Compound	Symmetry	System	Theory	r2SCAN superconducting transition temperature at a doping of 0.1 holes per atom [K]	r2SCAN-based critical temperature for superconductivity in anisotropic theory under p-type doping of 0.1 holes per atom [K]	Electron-phonon coupling strength calculated with r2SCAN at a hole concentration of 0.1 per atom	r2SCAN ωln for hole doping of 0.1 per atom [meV]
CaGeTe2	R-3m, no. 166	carriers: holes, per-atom: 0.1	r²SCAN	2.8	3.0	0.65	8.9
ScInTe3	R3c, no. 161	carriers: holes, per-atom: 0.1	r²SCAN	2.3	2.4	0.75	5.5
Pb2PoTe	R-3m, no. 166	carriers: holes, per-atom: 0.1	r²SCAN	3.2	3.7	0.80	5.9
ordered Hg0.25Zn0.75Te	I-42m, no. 121	carriers: holes, per-atom: 0.1	r²SCAN	0.0	0.0	0.26	7.8
ZnTe	F-43m	carriers: holes, per-atom: 0.1	r²SCAN	0.0	0.0	0.27	9.2